Calculated properties

Task: estimate the HSE06 result for a neutral native O interstitial (O_i) in orthorhombic manganese tungsten oxide (MnWO4) (Cmcm) (36 atoms/cell) (remark: not the ground state; doubtful: the result may have an error that comes from the set-up or the analysis).
Answer: maximum host-atom displacement 2.391 angstrom

Task: estimate the PBEsol result for Y substituting for Ta in L12 TaCo3 (Pm-3m) (1 in 8).
Answer: a 3.609 angstrom, avg. dopant–NN distance (12 neighbors) 2.624 angstrom and relative variation of the volume per atom 1.639 %

Task: estimate the LDA result for the (100) surface of WRhNi6 (I4/mmm) (5.5 Å film).
Answer: computed band gap 0.00 eV

Task: estimate the LDA result for Rb2CdCl2Br2 (I4/mmm).
Answer: C13 13.51 GPa, C33 44.86 GPa, C44 3.15 GPa, Poisson's ratio (Hill) 0.353, longitudinal wave speed cL in a polycrystal 3.001 km s⁻¹ and polycrystalline transverse sound velocity 1.432 km s⁻¹

Task: estimate the PET-OMat-S (machine-learned potential) result for a (110) slab of tetragonal SrRh2SiGe (P4/nmm) (8.5 Å thick).
Answer: surface formation energy 0.97 J m⁻²

Task: estimate the r²SCAN+SOC result for an In atom occupying a Cd lattice site (In_Cd) in rhombohedral ordered Cd0.25Zn0.75Te (R3m) (1 out of 4) (remark: doubtful: it includes the strain energy of another functional's geometry).
Answer: substitution energy E_sub 1.16 eV

Task: estimate the HISS result for Ca2AgN (Cmcm).
Answer: computed band gap 0.00 eV

Task: estimate the GAM result for a Pt atom occupying a Si lattice site (Pt_Si) (10-fold site) in orthorhombic tantalum silicide (Ta5Si3) (Fmmm) (1 out of 12).
Answer: electronic density of states near the Fermi level (within about 0.4 eV) 0.335 states/eV per atom

Q: What does r2SCAN give for a Ge atom occupying a Ga lattice site (Ge_Ga) (site 6 of 6) in monoclinic Ga6AlP2As5 (Cm) (1 out of 12) (remark: doubtful)?
A: The substitution energy E_sub is 1.72 eV.

Task: estimate the r2SCAN result for a Ga atom occupying an Al lattice site (Ga_Al) in rhombohedral intermetallic SrNiAl2 (R-3m) (1 out of 16).
Answer: electronic density of states near the Fermi level (within about 0.4 eV) 0.637 states/eV per atom

Q: What does GW (G0W0@r²SCAN) give for the (010) surface of InAl3P3As (Cm) (6.0 Å film)?
A: The computed minimum direct band gap is 1.794 eV.

Task: estimate the MACE-MPA-0 (machine-learned potential) result for orthorhombic palladium selenide (Pd3Se2) (Cmcm).
Answer: lowest zone-center optical phonon frequency (negative if imaginary) -49.49 cm^-1

Task: estimate the PBEsol result for a (100) slab of tetragonal intermetallic BaMgGa3 (I-4m2) (9.0 Å thick).
Answer: surface formation energy 0.84 J m⁻²

Task: estimate the PBEsol result for orthorhombic Hf3Zr2ScCoBi2 (Ama2).
Answer: formation energy from the elements -0.37 eV per atom

Q: What does r²SCAN+SOC give for the (100) surface of SrMgPd2Ga (I-4m2) (6.3 Å film)?
A: The electronic density of states near the Fermi level (within about 0.2 eV) is 0.484 states/eV per atom.

Q: What does optB86b-vdW give for a Ta atom occupying a Co lattice site (Ta_Co) in cubic Laves phase TiCo2 (1 out of 16)?
A: The electronic density of states near the Fermi level (within about 0.4 eV) is 1.403 states/eV per atom.

Q: What does r²SCAN+rVV10 give for monoclinic intermetallic Mo3Cu4Al4 (Cm)?
A: The electronic density of states near the Fermi level (within about 0.4 eV) is 0.476 states/eV per atom.

Task: estimate the r²SCAN+D3(BJ) result for a (001) slab of scheelite-type ScVO4 (5.3 Å thick).
Answer: ionization energy 8.18 eV

Task: estimate the r2SCAN result for the (010) surface of PbCd2Se3 (C2/c) (18.5 Å film).
Answer: surface formation energy 0.36 J m⁻²

Task: estimate the HISS+SOC result for orthorhombic CsHO (Pnma).
Answer: computed largest energy gap near the Fermi level 6.267 eV and computed HOMO-LUMO energy gap ΔEHL 6.267 eV

Task: estimate the PBEsol result for an As atom occupying an O lattice site (As_O) (site 2 of 2) in orthorhombic NaHgPO4 (Cmcm) (1 out of 16).
Answer: computed largest energy gap near the Fermi level 0.798 eV and computed HOMO-LUMO energy gap ΔEHL 0.798 eV

Task: estimate the r2SCAN result for a neutral Cs vacancy (V_Cs) in rhombohedral cesium thallium bromide (CsTlBr2) (R-3m) (pure-element reservoirs, 28-atom supercell).
Answer: energy of formation 4.59 eV

Task: estimate the HSE06 result for a (11-20) slab of hexagonal intermetallic Ni5Cu (P-6m2) (3.7 Å thick) (remark: doubtful: it includes the strain energy of another functional's geometry).
Answer: surface formation energy 1.62 J m⁻²

Task: estimate the PBEsol result for a (11-20) slab of trigonal SrPtTeO6 (P312) (10.5 Å thick).
Answer: electron affinity (EA) 5.26 eV

Q: What does r2SCAN give for a (11-20) slab of trigonal cobalt bismuth oxide (Co2BiO6) (P-31m) (4.9 Å thick)?
A: The electronic density of states near the Fermi level (within about 0.2 eV) is 0.324 states/eV per atom, the spin polarization near the Fermi level is -69.16 % and the maximum site-projected spin moment is 0.949 Bohr magnetons.

Task: estimate the r2SCAN result for W substituting for Si in 2H-SiC (P63mc) (1 in 36).
Answer: a 3.088 angstrom, unit-cell parameter c 5.059 angstrom, avg. dopant–NN distance (4 neighbors) 2.035 angstrom and relative variation of the volume per atom 1.045 %

Task: estimate the SevenNet-l3i5 (machine-learned potential) result for a Br atom occupying an O lattice site (Br_O) in cubic cadmium oxide (CdO) (Fm-3m) (1 out of 16).
Answer: substitution energy E_sub 2.76 eV

Task: estimate the HSE12s+SOC result for a film, in (100) orientation, of strontium scandium phosphide (SrScP) (about 10 Å thick, orientation given in the ordered crystal's axes, with zirconium in place of the outermost scandium).
Answer: computed band gap 0.00 eV

Q: What does MVS give for a (110) slab of tetragonal vanadium nitride (VN) (I41md) (4.7 Å thick)?
A: The ionization energy is 3.23 eV.

Task: estimate the LDA result for a neutral native Ca interstitial (Ca_i) in hexagonal ordered Ba0.25Ca0.75Se (P63/mmc) (48 atoms/cell) (remark: doubtful).
Answer: net magnetic moment of the simulation cell (spin only) 0.000 Bohr magnetons

Q: What does r2SCAN give for a neutral Fe vacancy (V_Fe) (site 1 of 2) in monoclinic iron rhodium antimonide (Fe3RhSb8) (P2/m) (pure-element reservoirs, 24-atom supercell) (remark: doubtful: it includes the strain energy of another functional's geometry)?
A: The energy of formation is 0.83 eV.

Task: estimate the r²SCAN+rVV10 result for the (101) surface of Y5RhPd4 (P4/mmm) (6.8 Å film).
Answer: surface formation energy 1.65 J m⁻²